Computed values

EAM (force field) predicts that Fe12Pd3Pt (Im-3m, cubic) has a bulk elastic modulus of 144 GPa. PBEsol predicts that Cd5OS4 (I-4m2, tetragonal) has a bulk elastic modulus of 68 GPa.